Calculated properties

We ran DFT-r2SCAN on Mg₄RhAu₂ (R3̄m, No. 166) and found that its Mg–Au nearest-neighbor distance is 2.72 Å and its Mg–Rh nearest-neighbor distance is 2.75 Å.
We ran DFT-r2SCAN on MnPd₇ (Fm3̄m, No. 225) and found that its Mn–Pd nearest-neighbor distance is 2.76 Å and its nearest-neighbour Pd–Pd distance is 2.76 Å.
When bismuth titanium niobate (P2₁, No. 4) is calculated with DFT-r2SCAN, the Ti–O nearest-neighbor distance is 1.79 Å, the Nb–O nearest-neighbor distance is 1.84 Å and the Bi–O nearest-neighbor distance is 2.18 Å.
When BaBeCl₄ (P2₁/m, No. 11) is calculated with r²SCAN+rVV10, the Be–Cl nearest-neighbor distance is 2.01 Å and the Ba–Cl nearest-neighbor distance is 3.10 Å.
When CaYPdAu (F4̄3m, No. 216) is calculated with DFT-r2SCAN, the Ca–Au nearest-neighbor distance is 3.06 Å, the Ca–Pd nearest-neighbor distance is 3.06 Å and the Y–Pd nearest-neighbor distance is 3.06 Å.
We ran DFT-r2SCAN on YAu₅Al₂ (Immm, No. 71) and found that its Au–Al nearest-neighbor distance is 2.47 Å and its Y–Au nearest-neighbor distance is 3.18 Å.
We ran DFT-r2SCAN on Na₂CaNbF₈ (I4̄m2, No. 119) and found that its Nb–F nearest-neighbor distance is 2.11 Å, its Ca–F nearest-neighbor distance is 2.33 Å and its Na–F nearest-neighbor distance is 2.36 Å.
When Tl₂AuTaS₄ (Fddd, No. 70) is calculated with r²SCAN+rVV10, the Ta–S nearest-neighbor distance is 2.29 Å, the Au–S nearest-neighbor distance is 2.53 Å and the Tl–S nearest-neighbor distance is 3.22 Å.
We ran r²SCAN+U on CaMnIn₄O₈ (R3m, No. 160) and found that its In–O nearest-neighbor distance is 2.11 Å, its Mn–O nearest-neighbor distance is 2.16 Å and its Ca–O nearest-neighbor distance is 2.19 Å.
We ran r²SCAN+rVV10 on La₃PTe₂ (Immm, No. 71) and found that its La–P nearest-neighbor distance is 2.96 Å and its La–Te nearest-neighbor distance is 3.18 Å.
When Rb₂TcI₄Br₂ (C2/m, No. 12) is calculated with r²SCAN+rVV10, the Tc–Br nearest-neighbor distance is 2.52 Å, the Tc–I nearest-neighbor distance is 2.74 Å and the Rb–Br nearest-neighbor distance is 3.56 Å.
We ran DFT-r2SCAN on Li3Mn3VS8 (R-3m) and found that its V–S nearest-neighbor distance is 2.41 Å, its Mn–S nearest-neighbor distance is 2.42 Å and its Li–S nearest-neighbor distance is 2.58 Å.
When SrAu4Si2 (Cmmm) is calculated with DFT-r2SCAN, the nearest-neighbour Si–Si distance is 2.47 Å, the Au–Si nearest-neighbor distance is 2.50 Å and the Sr–Au nearest-neighbor distance is 3.21 Å.
When La3Ni2In3 (P-62m) is calculated with DFT-r2SCAN, the La–Ni nearest-neighbor distance is 3.02 Å and the Ni–In nearest-neighbor distance is 3.05 Å.
When Pb₂EuS₃ (P3̄m1, No. 164) is calculated with r²SCAN+rVV10, the Eu–S nearest-neighbor distance is 2.92 Å and the Pb–S nearest-neighbor distance is 2.97 Å.
We ran r²SCAN+rVV10 on LaNiI (P3̄m1, No. 164) and found that its nearest-neighbour Ni–Ni distance is 2.44 Å, its La–Ni nearest-neighbor distance is 2.94 Å and its La–I nearest-neighbor distance is 3.30 Å.
We ran DFT-r2SCAN on TlBa2Cu2CmO7 (Pmm2) and found that its Cu–O nearest-neighbor distance is 1.95 Å, its Tl–O nearest-neighbor distance is 2.11 Å, its minimum Cm–O interatomic distance is 2.46 Å and its Ba–O nearest-neighbor distance is 2.63 Å.
We ran DFT-r2SCAN on tetragonal tungsten bronze Ba₃ZrTa₄O₁₅ and found that its Ta–O nearest-neighbor distance is 1.89 Å, its Zr–O nearest-neighbor distance is 2.00 Å and its Ba–O nearest-neighbor distance is 2.79 Å.
When YMgRh (P6̄2m, No. 189) is calculated with DFT-r2SCAN, the Mg–Rh nearest-neighbor distance is 2.68 Å and the Y–Rh nearest-neighbor distance is 2.98 Å.
When PbSnBr₄ (P2/m, No. 10) is calculated with r²SCAN+rVV10, the Sn–Br nearest-neighbor distance is 3.00 Å and the Pb–Br nearest-neighbor distance is 3.04 Å.
When ordered Mg₀.₅Cd₀.₅S (P1, No. 1) is calculated with DFT-r2SCAN, the Mg–S nearest-neighbor distance is 2.43 Å and the Cd–S nearest-neighbor distance is 2.51 Å.
When C₂₂H₁₀O₄ (P1̄, No. 2) is calculated with r²SCAN+rVV10, the C–H nearest-neighbor distance is 1.08 Å, the C–O nearest-neighbor distance is 1.22 Å and the nearest-neighbour C–C distance is 1.39 Å.
When Ca₃AlN₃ (Cmcm, No. 63) is calculated with DFT-r2SCAN, the Al–N nearest-neighbor distance is 1.83 Å and the Ca–N nearest-neighbor distance is 2.32 Å.
When RbAgNpSe₃ (Cmcm, No. 63) is calculated with r²SCAN+rVV10, the Ag–Se nearest-neighbor distance is 2.58 Å, the Np–Se nearest-neighbor distance is 2.86 Å and the Rb–Se nearest-neighbor distance is 3.42 Å.
We ran DFT-r2SCAN on Ti₃Mn₂Ga (P4/mmm, No. 123) and found that its Ti–Mn nearest-neighbor distance is 2.51 Å and its Ti–Ga nearest-neighbor distance is 2.73 Å.
We ran DFT-r2SCAN on Sc₂Ni₂Ga₃ (C2/m, No. 12) and found that its Ni–Ga nearest-neighbor distance is 2.42 Å and its Sc–Ni nearest-neighbor distance is 2.70 Å.
When La6AuSe5 (C2/m) is calculated with r²SCAN+rVV10, the La–Se nearest-neighbor distance is 3.04 Å and the La–Au nearest-neighbor distance is 3.05 Å.
We ran DFT-r2SCAN on KBaOF (R3m) and found that its Ba–O nearest-neighbor distance is 2.55 Å and its K–F nearest-neighbor distance is 2.77 Å.
We ran r²SCAN+rVV10 on Li₂AgNpCl₈ (P1̄, No. 2) and found that its Li–Cl nearest-neighbor distance is 2.35 Å, its Ag–Cl nearest-neighbor distance is 2.44 Å and its Np–Cl nearest-neighbor distance is 2.56 Å.
We ran DFT-r2SCAN on Sc₂PdAl (Fm3̄m, No. 225) and found that its Sc–Al nearest-neighbor distance is 2.90 Å and its Sc–Pd nearest-neighbor distance is 2.90 Å.
When SrInIrO6 (P-31c) is calculated with DFT-r2SCAN, the Ir–O nearest-neighbor distance is 1.90 Å, the In–O nearest-neighbor distance is 2.16 Å and the Sr–O nearest-neighbor distance is 2.53 Å.
We ran r²SCAN+U on MgCo₄(P₂O₇)₄ (P1, No. 1) and found that its P–O nearest-neighbor distance is 1.49 Å, its Co–O nearest-neighbor distance is 1.86 Å and its Mg–O nearest-neighbor distance is 1.99 Å.